According to PBEsol, the point defect Pt$_{\mathrm{Ru}}$ in Al$_{5}$Ru [I4/mcm] (1 out of 8) has a density of states within about 0.4 eV of the Fermi energy of 0.420 states/eV per atom.
According to r2SCAN, a neutral Sr vacancy in SrAg6As2 [P4/mmm] (36-atom cell) has a density of states within about 0.4 eV of the Fermi energy of 0.319 states/eV per atom.
According to PBEsol, Ta2NbMoCo2 [Fmm2] has a density of states within about 0.4 eV of the Fermi energy of 0.949 states/eV per atom.
At the r²SCAN+SOC level, the point defect Ga$_{\mathrm{Ge}}$ (site 1 of 2) in La$_{8}$Ge$_{5}$Bi [I$\bar{4}$] (1 out of 10) shows a density of states within about 0.4 eV of the Fermi energy of 0.587 states/eV per atom.